Simulation summary

Calculations on a (21-31) slab of Mn3TeO6 (space group R-3) with r2SCAN+U yield a surface energy of 0.91 J/m². With r2SCAN, we obtain for a (101) slab of BaPbCl2F2 (space group P4mm) a surface energy of 0.41 J/m². Calculations on the (010) surface of AgIn4AlSe8 (space group P2) with r2SCAN+rVV10 (remark: may be polar) yield a surface energy of 0.43 J/m². With r2SCAN+rVV10, we obtain for a (310) slab of Sc5S2 (space group C2/c) a surface energy of 1.32 J/m². With LDA, we obtain for a (021) slab of ZrBi (space group Cmcm) a surface energy of 1.20 J/m². With r2SCAN, we obtain for a (01-15) slab of SrSn3Se4 (space group R-3m) a surface energy of 0.21 J/m². With r2SCAN, we obtain for a (101) slab of FeCoP (space group Pnma) a surface energy of 1.87 J/m². With r2SCAN, we obtain for a (001) slab of SmIr3P (space group I4mm) a surface energy of 2.07 J/m². Calculations on a (01-12) slab of Sc3SbTe2 (space group R-3m) with r2SCAN+rVV10 yield a surface energy of 0.83 J/m². With r2SCAN, we obtain for a (105) slab of Sr2Zn3O5 (space group Immm) a surface energy of 0.86 J/m². Calculations on a (111) slab of Ca3SnTe4 (space group P4/mmm) with r2SCAN yield a surface energy of 0.36 J/m². Calculations on a (100) slab of Ti4C3N (space group Pm-3m) with r2SCAN yield a surface energy of 1.67 J/m². Calculations on a (10-11) slab of Zr8O2N (space group P-3m1) with r2SCAN yield a surface energy of 1.70 J/m². Calculations on a (110) slab of SrRh2Ga2 (space group Fddd) with r2SCAN yield a surface energy of 1.19 J/m². Calculations on a (301) slab of Pd3Ge (space group I4/mcm) with RPBE yield a surface energy of 1.07 J/m². Calculations on a (111) slab of Cs2CO3 (space group P2_1/c) with r2SCAN+rVV10 (remark: perhaps lowered by a distortion) yield a surface energy of 0.34 J/m². With r2SCAN, we obtain for a (11-28) slab of Zr2NiAs2 (space group P6_3/mmc) (spin-restricted) a surface energy of 1.44 J/m². Calculations on a (11-20) slab of CdIn4P4Se (space group R3m) with r2SCAN yield a surface energy of 0.65 J/m². With r2SCAN, we obtain for a (100) slab of Zr2Be3Si (space group Fmmm) a surface energy of 2.33 J/m². With r2SCAN, we obtain for a (110) slab of Ag7PbCr8Hf8S32 (space group Fmm2) a surface energy of 0.57 J/m². With r2SCAN+rVV10, we obtain for a (11-22) slab of SrGeTeO6 (space group P312) a surface energy of 1.18 J/m². With r2SCAN, we obtain for a (011) slab of Cu11Sb3 (space group Amm2) a surface energy of 0.73 J/m². Calculations on the (110) surface of inverse perovskite Ba3PbO (space group Pm-3m) with r2SCAN yield a surface energy of 0.52 J/m². With r2SCAN, we obtain for a (110) slab of CuHg2AlS4 (space group I-4) a surface energy of 0.54 J/m².